Computed values

MgPt3O6 (space group Cmmm) / DFT (r2SCAN) / shear modulus: 78.3 GPa / Young modulus: 209 GPa / ν: 0.34 / crystallographic density Dx: 10.5 g cm⁻³ / B: 212 GPa / universal anisotropy index (5G_V/GR + KV/KR − 6): 1.4
MgZrIrPt (space group I-4m2) / DFT (r2SCAN) / shear modulus: 77.1 GPa / Young modulus: 202 GPa / ν: 0.31 / crystallographic density Dx: 12.5 g cm⁻³ / B: 179 GPa / universal anisotropy index (5G_V/GR + KV/KR − 6): 0.43